When GaH2P3O10 in #14 is calculated with HSE06, the calculated bandgap energy is 7.39 eV. We ran r2SCAN on BaNi2P4 in #139 and found that its Ba 5d PDOS at E_F (states/eV/Ba atom) is 0.17, its Ni 3d PDOS at E_F (states/eV/Ni atom) is 0.54 and its P 3p PDOS at E_F (states/eV/P atom) is 0.27.